Compound  Symmetry  expt.  Method  Result
SrPt4Ge12  Im-3  -  r²SCAN  reflectivity at 450 nm 50 %; reflectivity at 550 nm 44 %; reflectivity at 633 nm 46 %; reflectivity at 650 nm 49 %
C10H10ClCrNO3  P-1, no. 2  -  r2SCAN+rVV10  distance to the convex hull 261 meV atom⁻¹; cohesive energy 4.94 eV per atom; ρ 1.69 g/cm³
calcium rhodium gallium boride (Ca2Rh5GaB2)  P4/mbm, no. 127  -  r²SCAN  (ρλ)_max (worst transport axis) 23.5 ×10⁻¹⁶ Ω m²
intermetallic YFe  P63/mmc, no. 194  -  r2SCAN+rVV10  unscreened intraband plasma energy 2.06 eV; minimum unscreened plasma energy over polarizations 1.12 eV; energy of the lowest-lying plasmon 12.42 eV; solar energy absorption of an opaque layer 47 %; daylight transmittance of a 10 nm film 26 %; width of the hyperbolic frequency range 0.00 eV
Y6Mg23Sb  Fm-3m  -  r²SCAN  L* (CIELAB colour) 84; a* 0.00; b* -2; CIE 1976 a,b chroma 2
potassium lanthanum neptunium sulfide (K2LaNpS4)  P2/m, no. 10  -  HSE06  calculated minimum direct energy gap 1.95 eV
iron silicide (Fe3Si)  Pm-3m, no. 221  Fe3Si (Fm-3m): band gap = 0 eV (metallic, no gap)  r²SCAN  calculated band-gap energy 0.00 eV
cesium bismuth zinc selenide (Cs2Bi2ZnSe5)  Pnma, no. 62  -  r2SCAN shifted to the HSE06 gap+SOC  refractive index in the long-wavelength limit 2.90; electronic dielectric constant 8.39; index of refraction at 589 nm 3.48; static electronic birefringence 0.342; birefringence at 589 nm 0.672; optical absorption edge at 1 μm⁻¹ (direct transitions only) 1.51 eV
CPTi2  P63/mmc, no. 194  -  r²SCAN  E_f -1.13 eV per atom
pyrochlore La2O7Ti2  -  -  r²SCAN  ΔE(VB1–VB2) 0.00 eV
intermetallic Ba2YIn2Bi4  C2/m, no. 12  -  r2SCAN+rVV10  C46 4.1 GPa
C16H16N6O12  P-1  -  r2SCAN+rVV10 shifted to the HSE06 gap  refractive index in the long-wavelength limit 1.75; electronic dielectric constant 3.06; index of refraction at 589 nm 1.80; static electronic birefringence 0.377; birefringence at 589 nm 0.423; Vd 20